DFT results

Si(100)-(2×1), with one H on each dimer atom, etch step (*Si)2(*SiH)Si(OH) + H2O(g) → (*Si)2Si(OH)2 + *SiH2 (H2O breaking the Si-Si dimer bond), 1.18 nm² cell; ωB97M-V//r2SCAN+rVV10 with a CCSD(T) cluster correction (remark: not checked against measurements); adsorption energy before reaction (negative if bound) -0.41 eV; reaction energy (from the separated reactants to the product) -1.16 eV
(101) surface of α-cristobalite SiO2 with 4.9 F/nm², ligand transfer F* + SiCl4 → Cl* + SiFCl3, which hands Cl to a top Si atom (originally bonded to 3 O and 1 F), 1.63 nm^2 surface supercell; RPBE//r2SCAN+rVV10 (remark: not checked against measurements); adsorption energy before reaction (negative if bound) 0.25 eV; reaction energy (from the separated reactants to the separated products) 0.06 eV; reaction energy (from the separated reactants to the adsorbed products, before desorption) 0.27 eV; desorption energy of the gaseous product -0.21 eV